First-principles data

Q: What does ωB97X-D3(BJ) give for the reaction of TaCl₅ with H₂O₂ to form Ta(OOH)Cl₄ and HCl in the gas phase?
A: The Ta-O distance (new bond in the first product) is 1.95 Å, the Ta-O Mayer bond order (new bond in the first product) is 1.36, the Hirshfeld charge on the Ta in the first product is 0.62 e, the H-Cl distance (new bond in the second product) is 1.28 Å and the H-Cl Mayer bond order (new bond in the second product) is 0.99.

Q: What does ωB97X-D3(BJ) give for gaseous Ta(OMe) (name: methoxotantalum)?
A: The Ta-O distance is 1.813 Å.